Calculated properties

(1 0 0)-oriented C54 titanium disilicide surface [Fddd], 7.1 Å thick layer
functional: PET-MAD-S 1.6 (machine-learned potential)
surface energy σ: 2.17 J/m^2

(112̄0)-oriented SrSnSe₂ surface [R3̄m], 4.4 Å thick layer
functional: PET-MAD-S 1.6 (machine-learned potential)
surface energy σ: 0.34 J/m^2

ScAlN2 [P4/mmm], (110) surface, 8.6 Å film
functional: MACE-MPA-0+D3(BJ) (machine-learned potential)
surface energy σ: 1.54 J/m^2

(0 1 0)-oriented Ge₂STe surface [Cm], 4.0 Å thick layer
functional: GGA-PBE
surface energy σ: 0.16 J/m^2

(101̄0)-oriented Ag₂In₃ surface [P3̄m1], 12.2 Å thick layer
functional: MACE-MPA-0 (machine-learned potential)
surface energy σ: 0.53 J/m^2

(1 0 1)-oriented C16 Zr₂Ni surface, 6.1 Å thick layer
functional: GGA-PBE
surface energy σ: 1.75 J/m^2

(1 1 0)-oriented cubic potassium antimonide surface, 8.9 Å thick layer
functional: GGA-PBEsol
surface energy σ: 0.31 J/m^2

(1 1 0)-oriented CsTlClI surface [P4mm], 10.6 Å thick layer
functional: DFT-LDA
remark: doubtful: it includes the strain energy of another functional's geometry
surface energy σ: 0.13 J/m^2

(0 1 0)-oriented Ga₃InN₄ surface [Cm], 8.3 Å thick layer
functional: MACE-MPA-0 (machine-learned potential)
surface energy σ: 1.38 J/m^2

(1 0 0)-oriented B31 nickel monosilicide surface, 10.2 Å thick layer
functional: GGA-PBEsol
surface energy σ: 2.43 J/m^2

(1 1 0)-oriented niobium carbide surface [F4̄3m], 6.8 Å thick layer
functional: SevenNet-l3i5 (machine-learned potential)
surface energy σ: 1.68 J/m^2
measured: NbC (Fm-3m): mean surface energy 2.35 J/m²

(1 1 0)-oriented W₅Re₂ surface [C2/m], 12.9 Å thick layer
functional: EAM (force field)
surface energy σ: 2.62 J/m^2